{"compound": "the reaction MoHF5* → MoF5* + H* on Mo(110)", "method": "harmonic transition-state theory on r2SCAN+rVV10//rev-vdW-DF2", "remark": "the same calculation in rev-vdW-DF2 missed its lab check on barriers; the barrier may be too low, as DFT didn't follow the whole path", "log10 of the forward rate constant in s⁻¹ (200 °C)": 7.0, "log10 of the forward rate constant in s⁻¹ (300 °C)": 8.1, "log10 of the forward rate constant in s⁻¹ (400 °C)": 8.9, "log10 of the backward rate constant in s⁻¹ (300 °C, per site at unit coverages)": 0.2}
{"compound": "dissociation of adsorbed CH2C(CH)N into CH2CCH* and N* on Al-terminated θ-CuAl2(001)", "method": "harmonic transition-state theory on rev-vdW-DF2", "remark": "this method missed its lab check on barriers; the surface itself rearranges", "log10 of the forward rate constant in s⁻¹ (200 °C)": -0.3, "log10 of the forward rate constant in s⁻¹ (300 °C)": 2.2, "log10 of the forward rate constant in s⁻¹ (400 °C)": 3.9}
{"compound": "splitting of chemisorbed AlF2I into adsorbed AlFI and a fluorine adatom on Al-terminated Al3Ta(110)", "method": "harmonic transition-state theory on RPBE//rev-vdW-DF2", "log10 of the forward rate constant in s⁻¹ (200 °C)": 5.5, "log10 of the forward rate constant in s⁻¹ (300 °C)": 6.8, "log10 of the forward rate constant in s⁻¹ (400 °C)": 7.8, "log10 of the backward rate constant in s⁻¹ (300 °C, per site at unit coverages)": 12.4, "log10 of the reaction probability per collision from the gas (300 °C)": 0.0}
{"compound": "the reaction SiH2N(C(CH3)(NCH3))(CH3)* → Me-amd* + SiH2* on Ru/Si-terminated CsCl-type RuSi(110)", "system": "Me-amd: N,N'-dimethylacetamidinate", "method": "harmonic transition-state theory on optB88-vdW//rev-vdW-DF2", "remark": "the same calculation in rev-vdW-DF2 missed its lab check on barriers", "log10 of the forward rate constant in s⁻¹ (200 °C)": 4.9, "log10 of the forward rate constant in s⁻¹ (300 °C)": 6.3, "log10 of the forward rate constant in s⁻¹ (400 °C)": 7.2, "log10 of the backward rate constant in s⁻¹ (300 °C, per site at unit coverages)": 9.3}
{"compound": "the reaction N2* → 2 N* on Ir(111)", "method": "harmonic transition-state theory on rev-vdW-DF2", "remark": "this method missed its lab check on barriers", "log10 of the forward rate constant in s⁻¹ (200 °C)": -13.2, "log10 of the forward rate constant in s⁻¹ (300 °C)": -8.8, "log10 of the forward rate constant in s⁻¹ (400 °C)": -5.7, "log10 of the backward rate constant in s⁻¹ (300 °C, per site at unit coverages)": -8.5, "log10 of the reaction probability per collision from the gas (300 °C)": -19.4}
{"compound": "AlHI2* dissociation to AlI2* + H* on the CoAl(110) surface exposing both Al and Co", "method": "harmonic transition-state theory on RPBE//rev-vdW-DF2", "remark": "an adsorbate has partly split; only an estimate, as no saddle converged", "log10 of the forward rate constant in s⁻¹ (200 °C)": 12.1, "log10 of the forward rate constant in s⁻¹ (300 °C)": 12.2, "log10 of the forward rate constant in s⁻¹ (400 °C)": 12.2}
{"compound": "CuO* + * → Cu* + O* on Cu(111), with * a surface site", "method": "harmonic transition-state theory on optB88-vdW//rev-vdW-DF2", "remark": "the same calculation in rev-vdW-DF2 missed its lab check on barriers; the saddle has no imaginary mode on a rigid slab", "log10 of the forward rate constant in s⁻¹ (200 °C)": 11.4, "log10 of the forward rate constant in s⁻¹ (300 °C)": 11.6, "log10 of the forward rate constant in s⁻¹ (400 °C)": 11.7, "log10 of the backward rate constant in s⁻¹ (300 °C, per site at unit coverages)": 10.8}
{"compound": "the reaction RuCl2(CO)3* + H* → RuCl(CO)3* + HCl* on Ru(0001)", "method": "harmonic transition-state theory on optB88-vdW//rev-vdW-DF2", "remark": "the same calculation in rev-vdW-DF2 missed its lab check on barriers; only an estimate, as no saddle converged", "log10 of the forward rate constant in s⁻¹ (200 °C, per site at unit coverages)": -5.0, "log10 of the forward rate constant in s⁻¹ (300 °C, per site at unit coverages)": -1.8, "log10 of the forward rate constant in s⁻¹ (400 °C, per site at unit coverages)": 0.4, "log10 of the backward rate constant in s⁻¹ (300 °C, per site at unit coverages)": 8.0}
{"compound": "H-elimination step cyclo[CH2CH2CH2CH2CH]* → cyclo[CH2CH2CH2CHCH]* + H* on an W(110) slab", "method": "harmonic transition-state theory on RPBE//rev-vdW-DF2", "log10 of the forward rate constant in s⁻¹ (200 °C)": 11.4, "log10 of the forward rate constant in s⁻¹ (300 °C)": 11.7, "log10 of the forward rate constant in s⁻¹ (400 °C)": 12.0, "log10 of the backward rate constant in s⁻¹ (300 °C, per site at unit coverages)": 4.8}
{"compound": "the reaction WO2I2* → WOI2* + O* on Si-terminated tetragonal WSi2(112)", "method": "harmonic transition-state theory on rev-vdW-DF2", "remark": "this method missed its lab check on barriers; the surface itself rearranges; an earlier saddle may be higher; no saddle was found on the path", "log10 of the forward rate constant in s⁻¹ (200 °C)": 8.5, "log10 of the forward rate constant in s⁻¹ (300 °C)": 9.4, "log10 of the forward rate constant in s⁻¹ (400 °C)": 10.0, "log10 of the backward rate constant in s⁻¹ (300 °C, per site at unit coverages)": 7.3, "log10 of the reaction probability per collision from the gas (300 °C)": 0.0}
{"compound": "SiH3N(CH3)2* -> SiH2N(CH3)2* + H* on δ-Ni2Si(100) with Ni termination, in the b < a < c setting", "method": "harmonic transition-state theory on r2SCAN+rVV10//rev-vdW-DF2", "remark": "the same calculation in rev-vdW-DF2 missed its lab check on barriers; it probably has a faster way to split", "log10 of the forward rate constant in s⁻¹ (200 °C)": 13.0, "log10 of the forward rate constant in s⁻¹ (300 °C)": 13.1, "log10 of the forward rate constant in s⁻¹ (400 °C)": 13.1, "log10 of the backward rate constant in s⁻¹ (300 °C, per site at unit coverages)": 6.6, "log10 of the reaction probability per collision from the gas (300 °C)": 0.0}
{"compound": "the reaction HCOOH* → COOH* + H* on Rh(111)", "method": "harmonic transition-state theory on optB88-vdW//rev-vdW-DF2", "remark": "the same calculation in rev-vdW-DF2 missed its lab check on barriers; the saddle is mainly another motion than the bond's breaking", "log10 of the forward rate constant in s⁻¹ (200 °C)": 7.8, "log10 of the forward rate constant in s⁻¹ (300 °C)": 8.7, "log10 of the forward rate constant in s⁻¹ (400 °C)": 9.3, "log10 of the backward rate constant in s⁻¹ (300 °C, per site at unit coverages)": 4.0, "log10 of the reaction probability per collision from the gas (300 °C)": -1.3}